DFT results

At the r2SCAN+rVV10 level, HgIn2SeS3 [Ima2] shows a magnetic moment per atom of 0.00 Bohr magnetons per atom.
At the DFT (r2SCAN) level, LaAuSn [P63/mmc] shows a magnetic moment per atom of 0.00 Bohr magnetons per atom.